Calculated properties

When the Ge_Ga-Zn_Ga complex in beta-gallium oxide in C2/m, monoclinic (most stable geometry for each charge state) is calculated with DFT-HSE06 (remark: the supercell may bias an open shell's anisotropy; not checked against measurements), the lowest of the three principal elastic dipole components, charge +1, Fermi level pinned to the VBM (positive = lattice dilation) is 0.1 eV, the intermediate principal component of the defect elastic dipole in charge state +1, Fermi energy at the valence-band maximum, positive for a defect that expands the host is 3.7 eV and the elastic dipole tensor, max. principal value (q = +1, E_F at VBM, > 0 for expansion) is 5.8 eV.

When an O atom (bonded to 4 In; 3.13 Å from the defect) at an O vacancy holding one H (charge +1; as H on metal; the missing O was bonded to 3 In and 1 Ga; nearest metals In at 2.0 Å, In at 2.4 Å, Ga at 2.5 Å, In at 2.6 Å and In at 2.8 Å) in amorphous In-Ga oxide (In:Ga = 3:1) is calculated with LAK on r²SCAN geometries (remark: such values missed their lab check; a learned potential made the glass; includes a lasting rearrangement of the glass; the sign means little, as η is near 1), the ¹⁷O quadrupolar coupling constant C_Q is -1.85 MHz.

We ran rev-vdW-DF2 on the band of the rock of CH3 bonded to N (the 2nd highest in wavenumber of 3 such; 3 modes per cell) at the reacting site after the step S-H* + Hf(NMe2)4 → S-Hf(NMe2)3* + HNMe2 on Ge(100)-2×1 saturated with one SH and one H per dimer (SH groups aligned on one side of the row) (1.3 nm² supercell) (remark: the product may have lower forms) and found that its intensity-weighted mean harmonic frequency is 1113 cm-1.

When an O vacancy with extra H and F, near the a-HfO2/a-InGaZnO4 interface (5.7 angstroms inside the HfO2 (amorphous) from interface 1) is calculated with DFT-HSE06 (remark: one site in one model), the total spin magnetization in charge state +2 is 0.00 μ_B.

When Cu at the coincidence interface of Ir(111) with O-terminated α-quartz SiO2(0001) (one solute atom per 0.83 nm², matched at 13:4 surface cells, rotated by 13.9°, SiO2 strained by -0.4% and -0.4%) is calculated with DFT-r2SCAN (remark: this method missed its lab check; an idealized interface, with no sites tried inside the SiO2; the partner has distorted; may depend strongly on the coverage; the fracture surfaces are metastable; the bare oxygen-rich face may have a lower form), the solute-induced change in the work of separation per solute atom in the Rice-Wang model, solute on the Ir side after fracture (negative = embrittling) is 0.60 eV and the solute-induced change in work of separation, with the solute on the Ir side after fracture is 0.12 J/m2.

When a Hf atom (bonded to 4 F, and to F of the surface) of intact adsorbed HfF4 on (0001) face of beta-Si3N4 with surface densities of 6.0 nm⁻² F and 6.0 nm⁻² NH (adsorption density 0.67 nm⁻²) is calculated with HSE06 ΔSCF on r²SCAN+rVV10 geometries (remark: not checked against measurements; less sure for a transition metal in a compound), the Hf 4f7/2 core-level shift with respect to Hf bound to 4 F atoms in gaseous HfF4 is -1.44 eV.

When the reaction Cu(Cp)* → Cu* + (Cp)* on Cu(111) is calculated with harmonic transition-state theory on RPBE//rev-vdW-DF2, the 200 °C forward rate constant, log10(k/s⁻¹) is 1.2, the 300 °C forward rate constant, log10(k/s⁻¹) is 3.2, the 400 °C forward rate constant, log10(k/s⁻¹) is 4.6 and the lg(k_rev/s⁻¹) at 300 °C, site-normalised, unit coverages is 9.6.

We ran DFT-HSE06 on an O vacancy with 2 H atoms added near the interface between orthorhombic Hf0.5Zr0.5O2(100) and amorphous SiO2 (in orthorhombic Hf0.5Zr0.5O2, 5.9 Å from interface 1) (remark: one site in one model; not checked against measurements) and found that its −ΔE for the capture of 2 free H atoms, with q = +2 before and after capture is 4.87 eV, its −ΔE for the capture of 2 free H atoms, with q = +1 before and after capture is 3.77 eV, its −ΔE for the capture of 2 free H atoms, with q = 0 before and after capture is 5.74 eV, its −ΔE for the capture of 2 free H atoms, with q = -1 before and after capture is 5.89 eV, its binding energy (positive if bound) relative to 2 free H atoms (Fermi level at mid-gap of orthorhombic Hf0.5Zr0.5O2) is 4.87 eV and its binding energy (positive if bound) relative to 2 free H atoms (Fermi level at the CBM of orthorhombic Hf0.5Zr0.5O2) is 5.93 eV.

When the ligand-exchange pathway from SiHBr3 + BH3 to SiH2Br2 + BH2Br in the gas phase is calculated with CCSD(T)//ωB97X-D3(BJ) (remark: not checked against measurements), the Δ_rH(298 K) is -5.2 kJ mol⁻¹.

We ran G0W0@ωB97X-D3(BJ)//ωB97X-D3(BJ) on gaseous RhO(OH)2 (name: dihydroxooxorhodium) (remark: not checked against measurements) and found that its binding energy of occupied level 1, counted from the highest, with levels of like energy grouped is 10.1 eV, its binding energy of occupied level 2, counted from the highest, with levels of like energy grouped is 10.3 eV, its binding energy of occupied level 3, counted from the highest, with levels of like energy grouped is 10.6 eV, its binding energy of occupied level 4, counted from the highest, with levels of like energy grouped is 10.9 eV, its binding energy of occupied level 5, counted from the highest, with levels of like energy grouped is 12.0 eV and its binding energy of occupied level 6, counted from the highest, with levels of like energy grouped is 12.5 eV.

We ran DFT-r2SCAN on substitutional Ti at the Si site near the interface between SiO2 and the polar faces of 4H-SiC (in 4H-SiC, 1.3 Å from C-face SiO2/4H-SiC(000-1) interface 2, site coordinated by 4 C) (remark: one site in one model; includes a wider rearrangement of the stack; its depth differs with its charge) and found that its 0/-2 CTL referenced to the 4H-SiC VBM is 2.19 eV.

When the etch step (*O)2Si(CH3)2 + HF(g) + NH3(g) → (*O)SiF(CH3)2 + *OH + NH3(g) (HF breaking the Si-O back bond, with NH3 as the proton's relay) on a-SiO2 with a surface Si-CH3 concentration of 4.1 × 10¹⁴ cm⁻² (cleavage of the 1.64 Å bond of the Si initially coordinated by O at 1.64 and 1.65 Å and C at 1.84 and 1.85 Å, cell area 1.45 nm²) is calculated with HSE06-D3(BJ)//r²SCAN+rVV10 with a CCSD(T) cluster correction (remark: not checked against measurements; one patch of a glass that a learned potential made; one site of one small amorphous model), the co-adsorption energy of the two reactant molecules (negative if bound) is -1.08 eV.

We ran DFT-r2SCAN on an O atom (bonded to 1 In, 2 Ga and 1 Zn at 1.88 to 2.27 Å) in In-Ga-Zn oxide (amorphous, 2:1:2 metal atomic ratio) (pristine, quenched model 7) (remark: such values missed their lab check; a learned potential made the glass; the sign means little, as η is near 1) and found that its ¹⁷O quadrupolar coupling constant C_Q is -1.93 MHz and its EFG asymmetry parameter η is 0.99.

We ran DFT-HSE06 on the In_Si-O_i complex in silicon-I (M_tot = 0 μ_B at q = +1, M_tot = 1 μ_B at q = 0) (remark: other motions may carry the capture; such barriers missed their lab check, and real ones can be far lower) and found that its non-radiative electron-capture barrier by Marcus theory, starting from charge state +1 is 0.48 eV.

We ran LC-ωPBE-D3(BJ)/SMD//B3LYP-D4 on the process H2O2 + Sn(OH)3(NHSnF3) → SnF3(OOH) + Sn(OH)3(NH2) in the aqueous phase (1 M undissociated species in pure water, implicit solvent only) (remark: checked against only a few measurements) and found that its Gibbs free energy change for the reaction at 25 °C is 32.7 kJ mol⁻¹.

When a Ga atom (bonded to 3 O at 1.85 to 1.97 Å and 1 Zn at 2.48 Å; 1.4 Å from the defect's centre; 1.1 Å into the amorphous In3GaZn2O8 from the interface) at an O vacancy (charge 0; 0.5 Å into the amorphous In3GaZn2O8 from the interface) in a stack of amorphous HfO2 on an amorphous In3GaZn2O8 substrate is calculated with HSE06 ΔSCF (remark: atoms' shifts narrowly missed their lab check; one small model of the interface), the Ga 2p core-level shift with respect to the mean binding energy in the interior of a-In3GaZn2O8 without the defect is -0.33 eV.

When adsorbed N* on the (111) facet of rhodium in Fm-3m, cubic (unreconstructed vicinal (332), close-packed B-type steps (triangular microfacet), terrace width 12.3 Å, one N per 8.0 Å of step length, N at a step site bound to 2 step-edge and 1 step-foot Rh) is calculated with DFT-PBEsol, the height h above the ideal (unrelaxed) step edge is -0.09 Å, the lateral offset from the unrelaxed step edge toward the lower terrace is 1.17 Å and the minimum N-Rh distance is 1.87 Å.

We ran DFT-r2SCAN on an O atom (bonded to 2 In and 1 Ga; 2.40 Å from the defect) at interstitial H (charge +1; as a hydroxyl; nearest metals In at 2.5 Å, In at 2.6 Å, Ga at 2.9 Å, In at 3.2 Å and In at 3.5 Å) in amorphous InGaZnO4 of low density (5.53 g/cm³) (remark: not checked against measurements; a learned potential made the glass; without the cell's charged background, about 0.2 eV higher per unit of positive charge; with the core hole its sign may differ) and found that its initial-state contribution to the O 1s binding energy shift from the average over O atoms in the defect-free film is -0.26 eV and its O 1s binding energy shift without final-state effects, relative to the same atom in the absence of the defect is 0.07 eV.

We ran r²SCAN+rVV10 on the reaction Si-N + HBr → Si-Br + H-N of one molecule with one Si-N bond in amorphous SiOCN (hydrogen content 11 at.%, cell composition Si40O40N18C10H14) (at one 1.75 Å bond picked for a low transition state and for a low product, with the attacked Si bonded to 2 O and 2 N, and the leaving N to 3 Si at angles of 125° and 126° to the bond, at the transition state) (remark: the glass is a bond-switching model; the highest of 2 saddles) and found that its d(Si–N) between the attacked and leaving atoms is 1.98 Å, its separation between the Si under attack and the incoming molecule's Br is 2.67 Å, its Br(molecule)–H(transferred) distance is 2.33 Å and its d(N_leaving–H_transferred) is 1.05 Å.

We ran r²SCAN ΔSCF on r²SCAN+rVV10 geometries on an F atom (bonded to 2 Zn of the surface) of reacted MoF6 (split into F5MoO (with O from the slab, on Zn) and F (on Zn)) on fluorinated wurtzite ZnO(10-10) (F coverage 11.9 nm⁻²) (adsorption density 0.75 nm⁻²) (remark: not checked against measurements; the surface is metastable, as it has a lower form; other products may be lower) and found that its ΔBE(F 1s) vs. F bonded to Mo in MoF6(g) is -1.25 eV, its F 1s BE shift, initial-state part (reference: F bonded to Mo in gas-phase MoF6) is -0.06 eV and its final-state term of ΔBE(F 1s) vs. gas-phase MoF6 (reference F bonded to Mo) is -1.19 eV.

We ran PBEsol ΔSCF on r²SCAN+rVV10 geometries on a surface O atom (bonded to 3 In, and to Hf of the adsorbate; 0.2 Å below the adsorbate-free surface's top heavy atom) beside intact adsorbed HfCp(NMe2)3 on uncovered (111) face of In2O3 in its bixbyite form (adsorption density 0.56 nm⁻²) (remark: its lab check passed, but had no case like this; at best metastable, as a reacted form is lower) and found that its BE(O 1s) relative to E_vac of the surface prior to adsorption (single-line experimental calibration) is 535.31 eV and its O 1s relative binding energy (substrate line set to zero) is 0.20 eV.

When Bi_As in zincblende indium arsenide (neutral defects, 1 × 10²⁰ cm⁻³, 300 K, RTA) is calculated with PBEsol (partly with r²SCAN force constants) + T-matrix and Boltzmann transport (remark: the same calculation in r2SCAN missed its lab check; the host's gap nearly or wholly closes in this functional), the phonon frequency at 50% cumulative lattice thermal conductivity is 0.88 THz and the cutoff phonon mean free path for 50% accumulation of κ_lat is 200 nm.

When the reaction SiI2OCH(CH2N(CH3)2)(CH3)* ⟶ SiIOCH(CH2N(CH3)2)(CH3)* + I* on a NiSi(010) slab terminated by Ni and Si (cell axes ordered b < a < c) is calculated with rev-vdW-DF2 (remark: the surface itself rearranges), the transition-state Si–I bond length for the bond being broken is 2.81 Å, the absolute value of the transition-state imaginary frequency, frozen slab is 114 cm-1, the net adsorbate charge at the transition state from Bader analysis is -0.38 e and the zero-point energy contribution to the forward activation barrier is -0.01 eV.

We ran rev-vdW-DF2//r²SCAN+rVV10 on the reaction Co* + WCl6(g) → [1 W in Co's place, with 4 Cl adsorbed]* + CoCl2(g) at a top Co atom (originally bonded to 5 O) on bare (100) facet of CoO (surface unit cell of 1.42 nm²) (remark: not checked against measurements; its electronic state is in doubt) and found that its reaction energy of the conversion is -3.89 eV.